First-principles data

orthorhombic La1 Mg7 Zn5 (Imm2, orthorhombic) by r2SCAN meta-GGA -> ρλ product along the least favorable axis 27.6 ×10⁻¹⁶ Ω m²
HfNbB4 (P6/mmm) by r2SCAN meta-GGA -> ρλ product along the least favorable axis 10.5 ×10⁻¹⁶ Ω m²
monoclinic Mo8 P5 (Pm, monoclinic) by r2SCAN meta-GGA -> ρλ product along the least favorable axis 47.4 ×10⁻¹⁶ Ω m²
rhombohedral Ir2 Rh1 Ti4 (R3̄m, rhombohedral) by r2SCAN meta-GGA -> ρλ product along the least favorable axis 15.4 ×10⁻¹⁶ Ω m²